DFT results

Formula; Symmetry; Case; Functional; Remark; Result
substitutional Ga on the Te site in freestanding 2H-MoTe₂ monolayer; -; -; HSE06 hybrid DFT; "the spin is unsure; such sites, shapes and spins missed their lab check"; N_↑ − N_↓ (q = +1) 0.0 μB
C15 Os₂La; Fd3̄m; r2SCAN structure; PBEsol + Boltzmann transport with a constant mean free path; not checked against measurements; "transverse orbital magnetoresistance Δρ/ρ at Bλ = 100 T nm (averaged over three axes) 1.9 %; transverse orbital magnetoresistance Δρ/ρ at Bλ = 1000 T nm (averaged over three axes) 31 %; orbital Δρ∥/ρ0 averaged over three axes at Bℓ = 100 T·nm 1.3 %; orbital Δρ∥/ρ0 averaged over three axes at Bℓ = 1000 T·nm 30 %"
the reaction Rh(CH3CH(CH2)CH3)(CO)2* → Rh(CO)2* + CH3CH(CH2)CH3* on Al/Rh-terminated RhAl(110); -; -; r²SCAN+rVV10//rev-vdW-DF2; the same calculation in rev-vdW-DF2 missed its lab check; ETS − EIS, with the adsorbed reactant as initial state 0.49 eV
a-TiO₂ (4.1 OH/nm²); -; reaction OH* + BuPO3H2 → O2P(OH)Bu* + H2O (BuPO3H2 = butylphosphonic acid), 1.46 nm² cell, gas at 10 Pa; transition-state theory on optB88-vdW//r²SCAN+rVV10; "r2SCAN+rVV10 missed its lab check on sticking probabilities; an upper limit; no saddle was found; one patch of a glass that a learned potential made; other bonds change too; the path is probably at a poor site; with estimated vibrations"; "log10 of the net rate per site in s⁻¹ at 150 °C, for this reaction in the absence of competing ones 4.3; log10 of the net rate per site in s⁻¹ at 250 °C, for this reaction in the absence of competing ones 4.3; log10 of the net rate per site in s⁻¹ at 350 °C, for this reaction in the absence of competing ones 4.3; log10 of the net rate per site in s⁻¹ at 450 °C, for this reaction in the absence of competing ones 4.2"
amorphous InGaO_x (In/Ga = 1/2); -; "Ga atom (neighbours O at 1.84, 1.85 and 1.87 Å; H at 1.56 Å; nearest metal Ga at 2.96 Å; 1.56 Å from the defect) at an O vacancy holding two H (charge 0; as two H on metals; the missing O was bonded to 4 Ga; nearest metals Ga at 1.6 Å, Ga at 2.1 Å, Ga at 2.3 Å, Ga at 2.3 Å and Ga at 3.2 Å)"; LAK ΔSCF on r²SCAN geometries; "not checked against measurements; a learned potential made the glass"; Ga 2p core-level binding energy shift relative to the Ga average in the defect-free film -0.19 eV
amorphous Si-O-C network in which 9% of the atoms are C and none are H (model stoichiometry Si₄₂C₁₀O₆₄); -; one Kr atom; PBE0-D3(BJ) on r²SCAN+rVV10 geometries; "not checked against measurements; the glass is a bond-switching model"; median over 5 cells of the minimum solution energy (relative to the free gas, negative if bound) -0.35 eV
gas-phase reaction Ru(acac)2(cod) + NH3 → Ru(NH2)(acac)(cod) + Hacac; -; acac: acetylacetonato, cod: 1,5-cyclooctadiene; PBE0-D3(BJ); not checked against measurements; "ΔH_rxn at 298 K 115.7 kJ/mol; ΔS of reaction at T = 298 K and p = 1 bar 60 J/(mol K)"
interstitial H in amorphous InGaZnO4 (cooled at 270 K/ps); -; charge -1, with H bonded to Zn at 1.67 Å, In at 1.84 Å, and 2.54 Å from the nearest O; r2SCAN meta-GGA; "a learned potential made the glass; this method's wavenumbers just missed their lab check"; "highest harmonic wavenumber of H 1695 cm-1; Bader charge of H -0.42 e"
otherwise H-covered Si(111); -; band of the bend of SiH bonded to three Si (4 modes per cell) at the reacting site before the step SiH2Cl2(g) → SiHCl2* + H* (at two neighbouring top atoms (bare Si and bare Si)), 1.2 nm² cell; r²SCAN+rVV10; -; "harmonic band position averaged over modes with intensities as weights 628 cm-1; harmonic band position after H → D exchange 468 cm-1"
glassy Si₄O₅N₂; -; one HF molecule, at one cell's bottleneck, in a ring of 6 Si, 3 N and 3 O atoms, centred 2.16 Å from the nearest atom of the undisturbed glass, closest contact H to N 1.48 Å; rev-vdW-DF2 on r²SCAN+rVV10 geometries; "not checked against measurements; a learned potential made the glass; for the intact gas, which may also react with the glass"; "permeation activation energy EP (maximum along the most favorable pathway through the glass, measured from the free gas) 0.79 eV; diffusion energy barrier ΔE_diff (top of the easiest pathway through the glass, with the lowest-energy site as zero) 1.34 eV"
SiH₂N(CH₃)₂_ads → SiHN(CH₃)₂_ads + H_ads step on the Ru/Si-terminated surface of CsCl-type RuSi(110); -; -; harmonic transition-state theory on optB88-vdW//rev-vdW-DF2; the same calculation in rev-vdW-DF2 missed its lab check on barriers; "log10(kf/s⁻¹) at 200 °C 9.0; log10(kf/s⁻¹) at 300 °C 9.9; log10(kf/s⁻¹) at 400 °C 10.5; log10 of the reverse rate constant in s⁻¹ at 300 °C, per site at unit coverages 10.4"
CH₃Br* → CH₃* + Br* on the Si-terminated tetragonal MoSi₂(112) surface; -; -; rev-vdW-DF2; this method missed its lab check; "ETS − EIS, with the adsorbed reactant as initial state 0.52 eV; transition-state energy relative to the gas-phase reactant 0.09 eV"